Computed values

## Ti5VC4 (C2/m)
r²SCAN results
formation energy: -0.77 eV/atom

## Cu24Ti3Mo4TcSe32 (No. 121)
r²SCAN results
formation energy: -0.49 eV/atom

## MgNbFe4 (No. 216)
GGA-PBEsol results
formation energy: -0.09 eV/atom

## Al2SeO6 (No. 58)
r²SCAN results
formation energy: -2.10 eV/atom

## Sm3AlO6 (R-3)
r²SCAN results
formation energy: -3.57 eV/atom

## Y2OsC2 (No. 62)
r²SCAN+rVV10 results
formation energy: -0.50 eV/atom

## Hf4SiN3 (P63/mmc)
r²SCAN results
formation energy: -1.53 eV/atom

## Ti3V5O16 (Cm)
r²SCAN+U results
formation energy: -2.65 eV/atom

## Ba16Sn7CS32 (No. 1)
r²SCAN+rVV10 results
formation energy: -1.64 eV/atom

## Ba16FeGe15Si16 (No. 146)
r²SCANh results
formation energy: -0.48 eV/atom

## TaVW (I4mm)
r²SCAN results
formation energy: -0.04 eV/atom

## Cu2BeGeS4 (No. 121)
HSE results
formation energy: -0.61 eV/atom

## Mg2Ga5 (No. 139)
r²SCAN results
formation energy: -0.14 eV/atom
measured: formation enthalpy -69.3 kJ/mol (referred to solid Mg and solid Ga)

## Rb2CO3 (P21/c)
r²SCAN results
formation energy: -1.89 eV/atom
measured: formation enthalpy -1136 kJ/mol (298 K)

## Pr5Pb2Bi2 (No. 64)
r²SCAN results
formation energy: -0.95 eV/atom

## HgC2S2O6F6 (No. 148)
HSE06+D3 results
formation energy: -1.38 eV/atom